Q: What does r2SCAN give for rhombohedral Sc₂Cu₂P₃ (space group #166)?
A: The shear modulus is 58 GPa and the E is 148 GPa.

Task: estimate the r²SCAN+rVV10 result for MgHg3Se4 (space group P-43m).
Answer: shear modulus 13 GPa and E 37 GPa

Task: estimate the r2SCAN result for monoclinic Sc₂ZrN₃ (space group #12).
Answer: density ρ 5.33 g/cm^3, E_hull (compound itself excluded from the hull) 1 meV per atom, atomization energy per atom 6.82 eV/atom and density of states at the Fermi energy 0.19 per eV per atom

Q: What does r2SCAN give for Ca2Rh3Ga (space group R-3m)?
A: The magnetic moment is 0.00 Bohr magnetons per atom.

Task: estimate the Boltzmann equation in r²SCAN+U result for monoclinic Cu₂NiSiO₅ (space group #15) (temperature: 300, grain: 20) (remark: without scattering by spins).
Answer: average lattice thermal conductivity at room temperature from the Boltzmann transport equation with r2SCAN+U 2.65 W/(m·K), lowest directional κ_L at room temperature (r2SCAN+U, phonon BTE) 1.87 W/(m·K), r2SCAN+U Boltzmann-transport phonon thermal conductivity anisotropy factor (highest/lowest direction) at room temperature 2.04 and average κ_lat (r2SCAN+U, 300 K, grain size 20 nm) 1.69 W/(m·K)

Q: What does r2SCAN give for cubic In₃Si₂₃ (space group #223)?
A: The density ρ is 3.11 g/cm^3, the E_hull (compound itself excluded from the hull) is 126 meV per atom, the atomization energy per atom is 4.28 eV/atom and the density of states at the Fermi energy is 0.21 per eV per atom.

Task: estimate the r2SCAN result for tetragonal Al₂SiSe (space group #122).
Answer: shear modulus 36 GPa and E 91 GPa

Task: estimate the r2SCAN result for WNi6Al (space group P4/mmm).
Answer: bulk modulus K 231 GPa

Q: What does r²SCAN+rVV10 give for the (10-1) surface of K2ThS3 (space group C2/m)?
A: The surface energy per unit area is 0.50 J m⁻².

Task: estimate the r2SCAN result for monoclinic La₃Mg₇Sn₄(201̄) surface (space group #12).
Answer: surface energy per unit area 0.85 J m⁻²

Q: What does r2SCAN give for La₂Hf₂O₇ pyrochlore(111) surface?
A: The surface energy per unit area is 1.20 J m⁻².

Q: What does r2SCAN give for orthorhombic VCrB₂ (space group #38)?
A: The magnetic moment is 0.00 Bohr magnetons per atom.